We ran HSE06-D3(BJ)//r2SCAN+rVV10 on the etch step (*O)3Si(OH) + H2O(g) + NH3(g) → (*O)2Si(OH)2 + *OH + NH3(g) (H2O breaking the Si-O back bond, with NH3 as the proton's relay) on α-cristobalite SiO2(101) with 4.9 single silanols per nm² (1.63 nm² cell) (remark: r2SCAN+rVV10 missed its lab check on barriers) and found that its ΔE‡ relative to the adsorbed reactants is 1.12 eV, its TS energy relative to isolated reactants is -0.15 eV and its transition-state energy relative to the adsorbed products is 0.30 eV.
We ran HSE06-D3(BJ)//r2SCAN+rVV10 with a ωB97M-V cluster correction on the etch step (*Si)SiH2F + HF(g) + H2O(g) → *SiH + H2O(g) + SiH2F2(g) (HF breaking the last Si-Si back bond, with H2O as the proton's relay) on Si(111), with one H on each top Si atom (1.15 nm² cell) (remark: r2SCAN+rVV10 missed its lab check on barriers) and found that its ΔE‡ relative to the adsorbed reactants is 1.06 eV, its TS energy relative to isolated reactants is 0.34 eV and its transition-state energy relative to the adsorbed products is 2.05 eV.